Computed values

We ran rev-vdW-DF2 on SnC2O4 (C2/c) and found that its calculated electronic band gap is 2.50 eV.
When In5N4P (R3m, #160) (external pressure of 10 GPa) is calculated with WC, the calculated electronic band gap is 0.00 eV.